DFT results

Within r2SCAN shifted to the HSE06 gap, F₇RhSr₂ (P2₁/c, #14) is found to have an index of refraction at 589 nm for light polarized 42° from the c-axis of 1.59, a refractive index n along [010] at λ = 589 nm of 1.60 and a n (λ = 589 nm, E at 43° to a) of 1.61.

Within r2SCAN shifted to the HSE06 gap, langasite-type Ba₃Ga₃O₁₄Si₂Ta is found to have a refractive index at 589 nm (E ⊥ c) of 1.80 and a refractive index along the c axis at 589 nm of 1.83.

Within r2SCAN+U shifted to the HSE06 gap, BaCoLaNbO₆ (P1, #1) is found to have an index of refraction at 589 nm for light polarized 22° from the c-axis of 2.24, a n (λ = 589 nm, E at 37° to a) of 2.25 and a refractive index at 589 nm for light polarized at 65° to b of 2.27.

Within r2SCAN+rVV10 shifted to the HSE06 gap, C₁₆H₁₂N₂ (P2₁/c, #14) is found to have a n (λ = 589 nm, E at 32° to a) of 1.61, a refractive index n along [010] at λ = 589 nm of 2.27 and an index of refraction at 589 nm for light polarized 42° from the c-axis of 2.70.

Nb₃S₆Sc (P6₃22, #182) was studied in r2SCAN shifted to the HSE06 gap, where its refractive index at 589 nm (E ⊥ c) equals 5.02 and its refractive index along the c axis at 589 nm equals 3.60.

Na₂CmF₆ (P3̄, #147) was studied in r2SCAN shifted to the HSE06 gap, where its refractive index at 589 nm (E ⊥ c) equals 2.03 and its refractive index along the c axis at 589 nm equals 2.08.

CuF₆Mn (R3̄, #148) was studied in r2SCAN+U shifted to the HSE06 gap, where its refractive index at 589 nm (E ⊥ c) equals 1.87 and its refractive index along the c axis at 589 nm equals 1.92.

Within r2SCAN+U shifted to the HSE06 gap, MnO₅P (C2/c, #15) is found to have a refractive index at 589 nm for light polarized at 6° to b of 2.26, a n (λ = 589 nm, E at 6° to a) of 2.31 and a principal refractive index at 589 nm (axis nearly normal to the ab plane) of 2.37.

Ag₃NO₃Se (R3c, #161) was studied in r2SCAN shifted to the HSE06 gap, where its refractive index at 589 nm (E ⊥ c) equals 2.35 and its refractive index along the c axis at 589 nm equals 2.32.

Within r2SCAN+U shifted to the HSE06 gap, MnUO4 (Cmmm) is found to have a refractive index along the a axis at 589 nm of 2.56, a refractive index n along [010] at λ = 589 nm of 3.14 and a refractive index along the c axis at 589 nm of 2.87.

AgH₃Rb₂ (Fmmm, #69) was studied in r2SCAN+rVV10 shifted to the HSE06 gap, where its refractive index along the a axis at 589 nm equals 1.76, its refractive index n along [010] at λ = 589 nm equals 1.81 and its refractive index along the c axis at 589 nm equals 1.79.

Within r2SCAN shifted to the HSE06 gap, Li₃Nb₄O₁₂ (P1, #1) is found to have an index of refraction at 589 nm for light polarized 61° from the c-axis of 2.35, a refractive index at 589 nm for light polarized at 47° to b of 2.36 and a n (λ = 589 nm, E at 31° to a) of 2.57.